Calculated properties

hydroxylated (001) face of monoclinic-phase HfO2 bearing 7.6 bridging OH groups per square nanometer, Cl atom (bonded to Cl) of intact adsorbed Cl2, surface coverage 0.95 nm⁻²
functional: HSE06 ΔSCF on r2SCAN+rVV10 geometries
remark: not checked against measurements; less sure, as electrons probably drifted into a level that the hole pulls down
core-level Cl 2p3/2 binding-energy shift (relative to Cl bonded to Cl in gaseous Cl2): -3.07 eV